Simulation summary

Q: What does DFT-PBE give for mercury chromium sulfide (space group No. 227)?
A: The net spin moment is 0.86 μB per atom.
Experiment gives HgCr2S4 (Fd-3m) a saturation moment per atom of 0.78 μB (spinel, in a saturating field, metamagnetic, spiral order in zero field).

Task: estimate the DFT-r2SCAN result for CoNi2 (space group Fm-3m).
Answer: net spin moment 1.17 μB per atom

Q: What does DFT-PBE give for NiBr₃ (nickel bromide) (space group No. 148)?
A: The net spin moment is 0.25 μB per atom.

Task: estimate the DFT-PBE result for intermetallic Zr₃Co₆Ga₂ (space group No. 229).
Answer: net spin moment 0.00 μB per atom

Task: estimate the DFT-PBE result for CuMnV₂Te₇ (copper manganese vanadium telluride) (space group No. 5).
Answer: net spin moment 0.41 μB per atom

Q: What does PBE+U give for NaBe₃MnF₉ (sodium beryllium manganese fluoride) (space group No. 188)?
A: The net spin moment is 0.36 μB per atom.

Q: What does WC give for Na2Mn3VO8 (space group R-3m)?
A: The net spin moment is 0.73 μB per atom.

Q: What does DFT-PBEsol give for VNbO₄ (vanadium niobium oxide) (space group No. 7) (+1.6% biaxial strain in the (001) plane, other dimensions held)?
A: The net spin moment is 0.33 μB per atom.